Calculated properties

r²SCAN+rVV10 run on adsorbed SiHCl3 on Si(111):CH3 with every surface Si site bearing one CH3, coverage 0.87 per nm², intact (remark: not checked against measurements) finished: electronic adsorption energy ΔE_ads, exothermic negative = -0.31 eV
r²SCAN+rVV10//rev-vdW-DF2 run on NH3 on the (321) surface of molybdenum precovered with 9.0 carbon atoms per nm², 1.11 nm² cell (remark: the same calculation in rev-vdW-DF2 missed its lab check on clean surfaces; the surface itself rearranges; the search may have missed a lower arrangement of the layer; may include a further rebuilding of the surface) finished: adsorbate binding energy (negative = attractive) = -1.43 eV, change in adsorption energy relative to the clean surface (positive = weaker binding) = -0.13 eV
RPBE-D3//r²SCAN+rVV10 run on SiMe3(NMe2) adsorbed on α-cristobalite SiO2(101) with 2.4 OSiMe3 and 2.4 OH per nm², coverage 0.61 per nm², intact (remark: not checked against measurements; one of several forms of this termination) finished: electronic adsorption energy ΔE_ads, exothermic negative = -0.48 eV
r²SCAN+rVV10 run on CHF3 adsorbed on bare TiN(100), coverage 0.86 per nm², intact (remark: this method missed its lab check; the program warned about an electronic state) finished: electronic adsorption energy ΔE_ads, exothermic negative = -0.43 eV
RPBE//rev-vdW-DF2 run on SiH4 surface species on tetragonal MoSi2(110) with Mo and Si in the outermost layer (remark: the same calculation in rev-vdW-DF2 missed its lab check) finished: adsorbate binding energy (negative = attractive) = -0.62 eV
r²SCAN+rVV10//rev-vdW-DF2 run on CO2 adsorbed on Ru(0001) precovered with 5.9 CO per nm², 1.02 nm² cell (remark: the same calculation in rev-vdW-DF2 missed its lab check on clean surfaces) finished: adsorbate binding energy (negative = attractive) = -0.62 eV, change in adsorption energy relative to the clean surface (positive = weaker binding) = 0.13 eV
ωB97M-V//r²SCAN+rVV10 run on NF3 adsorbed on hydroxylated monoclinic ZrO2(-111), with 4.5 bridging OH per nm², coverage 0.75 per nm², intact (remark: not checked against measurements; at best metastable, as a reacted form is lower in r2SCAN+rVV10) finished: electronic adsorption energy ΔE_ads, exothermic negative = -0.46 eV
RPBE-D3//r²SCAN+rVV10 run on SiF4 on H-terminated Si0.5Ge0.5(100)-(2×1), with one H per dimer atom, coverage 0.82 per nm², intact (remark: not checked against measurements; one random arrangement of the alloy) finished: electronic adsorption energy ΔE_ads, exothermic negative = -0.19 eV